Calculations on Nb6AlIn2C3 (space group Cm) with BEEF-vdW yield a formation energy of -0.47 eV/atom.
Calculations on tetragonal FeH2Ti2 (space group I4/mmm) with SevenNet-l3i5 (machine-learned potential) yield a formation energy of -0.36 eV/atom.
Calculations on W2IrCu (space group I4/mmm) with PBEsol yield a formation energy of 0.14 eV/atom.
Calculations on hexagonal Al2Ge (space group P63/mmc) with rev-vdW-DF2 yield a formation energy of 0.16 eV/atom.